With HSE12, we obtain for ScInAlN₃ (No. 156) a calculated smallest direct gap of 3.906 eV.
With PET-OMat-S (machine-learned potential), we obtain for CoAl₂ (No. 189) an elastic constant C44 of 64.90 GPa, a Poisson's ratio (Hill average) of 0.292, a longitudinal speed of sound in a polycrystal of 6.843 km/s, a transverse speed of sound in a polycrystal of 3.707 km/s and an elastic Debye temperature of 522.2 K.
Calculations on Zn2SnTe4 (I-4) with RS-DDH yield a calculated band gap of 1.04 eV.
Calculations on CdHgZn₃Te₅ (No. 160) with r2SCAN meta-GGA yield a lowest optical phonon at the zone centre (negative if imaginary) of 20.14 cm⁻¹ and a lattice thermal conductivity across the c axis at 300 K of 2.932 W/(m K).
As measured, AuIn (phase not stated) has a formation enthalpy of -10.8 kcal/mol (298.15 K). Calculations on AuIn (No. 141) with PET-OMAD-S (machine-learned potential) yield a formation energy of -0.10 eV per atom.
Calculations on SrMn₂Bi₂ (No. 139) (under 0.5 GPa pressure) with r2SCAN meta-GGA yield a lattice constant a of 4.391 Å, a lattice constant c of 14.54 Å, a density of 7.290 g/cm³ and a mean distance to the nearest neighbour of 2.983 Å.
Calculations on La₃Mg₂Ga (No. 164) with r2SCAN meta-GGA yield a formation energy of -0.29 eV per atom.
With r2SCAN meta-GGA, we obtain for MgLi₄P₂ (No. 136) (remark: without LO-TO splitting) a highest zone-center phonon of 559 cm⁻¹.
With MACE-MPA-0 (machine-learned potential), we obtain for Ba₂Cu (No. 139) a formation energy of 0.03 eV per atom.
Calculations on KFeF6 (R-3m) with r2SCAN meta-GGA yield a volume of 13.8 Å³ per atom.
Calculations on LiTaN₂ (No. 166) with rSCAN yield a calculated smallest direct gap of 2.242 eV.
With DFT (PBEsol), we obtain for TaMo₂SiC₄ (No. 156) a density of states within about 0.2 eV of the Fermi level of 0.123 states/eV per atom, a shear modulus (Hill average) of 71.30 GPa, a Young's modulus (Hill average) of 193.4 GPa, an elastic constant C11 of 357.9 GPa, an elastic constant C12 of 277.0 GPa and an elastic constant C13 of 130.7 GPa.
With MACE-MPA-0 (machine-learned potential), we obtain for Ca₃Hg₂Ga (No. 123) a formation energy of -0.52 eV per atom.
With AFQMC, we obtain for KSeAsS (No. 9) a cohesive energy of 3.089 eV/atom.
Calculations on La₄SeO₃ (No. 221) with PET-OMAD-S (machine-learned potential) yield a transverse speed of sound in a polycrystal of 2.865 km/s and an elastic Debye temperature of 348.7 K.
Calculations on ZrRhAuZn (No. 119) with DFT (PBEsol) yield a formation energy of -0.58 eV per atom.